Calculated properties

At the PBEsol ΔSCF on r2SCAN+rVV10 geometries level, a surface Ga atom (bonded to 3 O, and to Br of the adsorbate; 0.1 Å below the adsorbate-free surface's top heavy atom; Ga-O 1.81 to 1.87 Å, Ga-adsorbate Br 2.41 Å) beside reacted HBr (split into Br (on Ga) and H (on O)) on bare β-Ga2O3(010) (coverage 0.73 per nm²) (remark: its lab check passed, but had no case like this; the surface is metastable, as it has a lower form; its calibration, in a metal, may not carry over; other products may be lower) shows a Ga 2p3/2 binding energy (referenced to the vacuum level of the adsorbate-free surface, calibrated to one measured line) of 1123.79 eV.

According to r2SCAN ΔSCF on r2SCAN+rVV10 geometries, a surface Ga atom (bonded to 3 N, and to Cl of the adsorbate; 0.1 Å above the adsorbate-free surface's top heavy atom) beside reacted Cl2 (split into Cl (on N) and Cl (on Ga)) on bare GaN(10-10) (coverage 1.01 per nm²) (remark: its lab check passed, but had no case like this; its calibration, in a metal, may not carry over; other products may be lower) has a Ga 2p3/2 binding energy (referenced to the vacuum level of the adsorbate-free surface, calibrated to one measured line) of 1122.30 eV.